Computed values

Calculations on Mo$_{6}$Nb$_{5}$Ta (Immm) with r²SCAN yield a mean density of states in a window of roughly ±0.4 eV centred on E$_{F}$ of 0.688 states/eV per atom.
With r²SCAN, we obtain for CoFe$_{2}$Pt$_{3}$ (P4/mmm) a mean density of states in a window of roughly ±0.4 eV centred on E$_{F}$ of 0.670 states/eV per atom, a degree of spin polarisation around E$_{F}$ of -57.37 % and a maximum atom-resolved spin moment of 3.266 μB.
Calculations on Cl$_\text{O}$ (site 1 of 2) in Ba$_{2}$FeO$_{6}$Sr (I4/m) (on 1 of 24 sublattice sites) with HSE06 (remark: doubtful: the cell isn't fully relaxed) yield a mean density of states in a window of roughly ±0.4 eV centred on E$_{F}$ of 0.022 states/eV per atom, a degree of spin polarisation around E$_{F}$ of -96.36 %, a net spin magnetization integrated over the cell of 15 μB and a maximum atom-resolved spin moment of 2.663 μB.
Calculations on Hg$_\text{Ag}$ (site 1 of 2) in Ag$_{3}$BiSe$_{4}$ (I$\bar{4}$2m) (on 1 of 12 sublattice sites) with r²SCAN yield a mean density of states in a window of roughly ±0.4 eV centred on E$_{F}$ of 0.522 states/eV per atom.
With HSE06, we obtain for V$_\text{Sc}^{0}$ (next to 2 Ge, 10 Sc and 3 Te) in Ge$_{3}$Sc$_{10}$Te$_{3}$ (P$\bar{6}$2m) (periodic cell with 32 atoms) a mean density of states in a window of roughly ±0.4 eV centred on E$_{F}$ of 0.650 states/eV per atom.
With HSE06, we obtain for O$_\text{i}^{0}$ in Ca$_{2}$Ir$_{4}$NiP$_{3}$ (P$\bar{4}$m2) (periodic cell with 30 atoms) a mean density of states in a window of roughly ±0.4 eV centred on E$_{F}$ of 0.406 states/eV per atom.
With AM05, we obtain for ordered BaIn$_{0.5}$Ga$_{3.5}$ (P$\bar{4}$m2) a mean density of states in a window of roughly ±0.4 eV centred on E$_{F}$ of 0.287 states/eV per atom.
With r²SCAN, we obtain for B$_\text{C}$ in CMo$_{3}$N$_{5}$Nb$_{3}$ (P3m1) (on 1 of 4 sublattice sites) a mean density of states in a window of roughly ±0.4 eV centred on E$_{F}$ of 0.437 states/eV per atom.